Crystal	Symmetry	System	Functional	Remark	Result
bixbyite In2O3	Ia-3	Ag on In's site, charge +1, spin 1/2, on the In site with 6 O at a mean 2.18 Å, about Ci symmetry, nucleus: In with 6 O at 2.12 to 2.26 Å, 3.37 Å from the atom with the most spin, mean of 2 alike	r2SCAN on HSE06 geometries	the isotropic part lacks core polarization	Fermi contact hyperfine parameter a of ¹¹⁵In -50.1 MHz; b(¹¹⁵In) (A∥ = a + 2b) 0.78 MHz
the reaction cyclo[CH(SiCl3)CHCHCHCH]* → cyclo[CH(SiCl2)CHCHCHCH]* + Cl* on Mo/Si-terminated tetragonal MoSi2(110)	-	-	harmonic transition-state theory on rev-vdW-DF2	this method missed its lab check on barriers; the barrier may be far too high, as the path may not begin at the reactant's lowest pose; DFT didn't follow the whole path; the saddle is mainly another motion than the bond's breaking	log₁₀ of the forward rate constant kf (s⁻¹) at 200 °C 7.8; log₁₀ of the forward rate constant kf (s⁻¹) at 300 °C 8.5; log₁₀ of the forward rate constant kf (s⁻¹) at 400 °C 9.1; log₁₀(k_−1/s⁻¹), reverse step, per site with θ = 1 for each reacting adsorbate, T = 300 °C -5.1; common logarithm of the reaction probability per molecule striking the surface from the gas at 300 °C 0.0
In on Hf's site near the interface of amorphous HfO2 on amorphous InGaZn4O7	-	6.0 Å into the amorphous HfO2 from interface 2, at a site bonded to 6 O	HISS	one site in one model; involves a charge at which the stack's own anions bond to each other; the same calculation in HSE06 missed its lab check	U_eff = E(q+1) + E(q−1) − 2E(q) at q = 0 -0.76 eV
α-quartz SiO2	-	complex of interstitial K and a C substitutional on O, net spin 0 μB at charge +3 and 1 μB at charge +2	r2SCAN	it has rearranged away from the named sites; the same atoms are lower as another defect; the pair isn't bound at some charges; an unsure charge correction; this method missed its lab check	transition level ε(+3/+2) measured from the VBM 0.00 eV; transition level ε(+3/+2) measured down from the CBM 6.60 eV